First-principles data

LaMg2Zn2Ga2 (R-3m)
functional: r2SCAN meta-GGA
mean imaginary part of the interband dielectric function from 800 to 2500 nm: 23

Ba2AuGa5 (Cmcm)
functional: r2SCAN meta-GGA
mean imaginary part of the interband dielectric function from 800 to 2500 nm: 23

HfPdCuAl (F-43m)
functional: r2SCAN meta-GGA
mean imaginary part of the interband dielectric function from 800 to 2500 nm: 27

rhombohedral CoCr3Ta2 (R-3m)
functional: r2SCAN meta-GGA
mean imaginary part of the interband dielectric function from 800 to 2500 nm: 43